[LAK + defect scattering theory] cubic ScAl₂ [Fd-3m, #227], (V_{Sc}–Oᵢ) defect complex (remark: not checked against measurements): residual resistivity per atomic percent in the dilute limit = 44.5 μΩ cm per at.%
[RPBE + defect scattering theory] cubic CoSi₂ (cobalt disilicide) [Fm-3m, #225], (V_{Co}–Nbᵢ) defect complex, in a hole beside the vacant site (remark: not checked against measurements): residual resistivity per atomic percent in the dilute limit = 20.2 μΩ cm per at.%